First-principles data

When the Ho₅ZnIn₄ (105) surface in P4/mmm is calculated with r2SCAN, the E_surf is 1.03 J m⁻².
When the Zr₄TiSiSb₂ (110) surface in I4/mcm is calculated with PBEsol, the E_surf is 1.57 J m⁻².
When the (1-21) surface of Be15NiO16 in P1 is calculated with r2SCAN, the E_surf is 1.38 J m⁻².
We ran r2SCAN on the ScNiCu (101) surface in Imma (treated as non-magnetic) and found that its E_surf is 1.76 J m⁻².
We ran r2SCAN on the ZnSiN₂ (010) surface in Pmc2₁ and found that its E_surf is 1.40 J m⁻².
We ran r2SCAN on the Sc₃Pd₄In (211) surface in Im3̄m and found that its E_surf is 1.26 J m⁻².
When the TiTaCu (001) surface in P4/nmm is calculated with r2SCAN, the E_surf is 2.15 J m⁻².
We ran r2SCAN on the (022̄1) surface plane of grattarolaite (Fe₃O₃(PO₄)) (remark: may be polar) and found that its E_surf is 1.27 J m⁻².
When the Co₂B (111) surface in I4/mcm is calculated with r2SCAN, the E_surf is 2.87 J m⁻².
When the chalcopyrite AgInSe₂ (110) surface is calculated with r²SCAN+rVV10, the E_surf is 0.45 J m⁻².
We ran r2SCAN on the Heusler Pd₂MnSn (111) surface and found that its E_surf is 1.34 J m⁻².
When the Cu₈In₇VSe₈S₈ (021) surface in C2 is calculated with r2SCAN, the E_surf is 0.46 J m⁻².
We ran r2SCAN on the LaGdAl₄ (210) surface in F4̄3m and found that its E_surf is 1.30 J m⁻².
When the (11-20) surface of Ti2Ni3Zn in P63/mmc is calculated with r2SCAN, the E_surf is 2.14 J m⁻².
We ran r2SCAN on the AgCd₈In₁₅Br₃₂ (010) surface in Cm (remark: perhaps lowered by a distortion) and found that its E_surf is 0.15 J m⁻².
We ran r²SCAN+rVV10 on the (001) surface of NaHf3Te6 in C2/m and found that its E_surf is 0.24 J m⁻².